When a surface Hf atom (bonded to 6 O, and to As of the adsorbate; 1.9 Å below the adsorbate-free surface's top heavy atom) beside intact adsorbed AsH3 on hydroxylated m-HfO2(-111) with terminal and bridging OH coverages of 2.3 and 2.3 nm⁻² (coverage 0.76 × 10¹⁴ cm⁻²) is calculated with PBEsol ΔSCF on r2SCAN+rVV10 geometries (remark: its lab check passed, but had no case like this; its calibration, in a metal, may not carry over; less sure for a transition metal in a compound), the BE(Hf 4f7/2) relative to E_vac of the surface prior to adsorption (single-line experimental calibration) is 21.07 eV.